Task: estimate the PBEsol result for ScIn3O6 in P-6m2.
Answer: hole effective mass m_h* harmonically averaged over directions 1.542 m0, VRH shear modulus G 54.79 GPa, E_VRH 147.6 GPa, elastic constant C11 252.8 GPa and elastic constant C12 171.0 GPa

Q: What does PBEsol+DMFT give for Ga3Fe4 in I4/mmm, no. 139?
A: The calculated E_gap is 0.00 eV.

Q: What does EAM (force field) give for CoPd7 in Fm-3m, no. 225 (remark: without LO-TO splitting)?
A: The top zone-centre optical mode is 230 cm-1.

Task: estimate the r2SCAN result for In7As3Sb4 in R3m, no. 160.
Answer: min. optical phonon freq. at Γ (imag. as negative) 21.89 cm-1, κ_l,avg (300 K) 9.908 W/m·K, 300 K lattice thermal conductivity (LTC) transverse to the c axis 10.56 W/m·K, κ_L,c(300 K) 8.600 W/m·K and average κ_L at 300 K (isotopically pure) 9.941 W/m·K

Q: What does HSE06+D3(BJ) give for ThOHF in R-3m?
A: The min. optical phonon freq. at Γ (imag. as negative) is 71.67 cm-1.

Task: estimate the r2SCAN result for Ba3SiSe4O in R3m, no. 160.
Answer: ΔE_f -2.05 eV atom⁻¹

Task: estimate the MACE-MPA-0 (machine-learned potential) result for HfSi in Cmcm, no. 63.
Answer: ΔE_f -0.82 eV atom⁻¹
As measured, HfSi (Pnma) has a formation enthalpy of -142 kJ/mol (298 K).

Q: What does HSE06 give for Sn3Ge6Si in R3m, no. 160?
A: The ΔE_f is 0.07 eV atom⁻¹.